crystal  symmetry  theory  shear modulus [GPa]  Young's modulus [GPa]
inverse spinel magnesium indium sulfide  #74  DFT (r2SCAN)  29  77
TbCoGa₅  #123  DFT (r2SCAN)  63  156
Na4Ni5O10  P-1  r2SCAN+U  70  175
wurtzite-derived beryllium silicon nitride  -  r2SCAN+rVV10  188  447
CaOs₂Al₁₀  #63  DFT (r2SCAN)  76  188
HfZn₂Ga  #123  r2SCAN+rVV10  80  198
Ti2Sn3  Cmce  r2SCAN+rVV10  54  138
SrGaH₅  #62  DFT (r2SCAN)  17  41
Y₃CrO₆  #148  DFT (r2SCAN)  67  176
Sc₅TeSe₅  #12  DFT (r2SCAN)  44  109
Ba3Mo2O7  I4/mmm  r2SCAN+U  67  172
CdNi₂F₆  #162  r2SCAN+U  34  91
Rb₂CuTaTe₄  #70  DFT (r2SCAN)  6  16
thallium(I) orthoborate  #176  r2SCAN+rVV10  14  36
Na3Mg2SbS6  C2/m  DFT (r2SCAN)  34  83
Ti₇Ni₆  #166  DFT (r2SCAN)  79  204
KSn  #142  DFT (r2SCAN)  9  23
InMoO₃  #2  r2SCAN+U  49  130
Cu(BrO3)2  P21  r2SCAN+U  17  42
Ca₃RhC₄  #12  DFT (r2SCAN)  32  83
Th3Si2S  Immm  DFT (r2SCAN)  51  131
L12 MnPt₃  -  DFT (r2SCAN)  94  247
Co2AlSi  Fm-3m  DFT (r2SCAN)  123  312
Na₇Cd₅  #12  r2SCAN+rVV10  8  20
MnAl3  I4/mmm  r2SCAN+rVV10  75  174
TiV₂O₄  #227  r2SCAN+rVV10  62  168
SrCu₂O₃  #65  DFT (r2SCAN)  52  135
TeF6  Pnma  r2SCAN+rVV10  9  23
Ca₂HoBiMn₄O₁₂  #6  DFT (r2SCAN)  78  207
LaIrO₃  #62  DFT (r2SCAN)  55  150
Zr3GeSi  Cmmm  r2SCAN+rVV10  92  224
Sr₄Cu₂O₇  #12  r2SCAN+U  35  90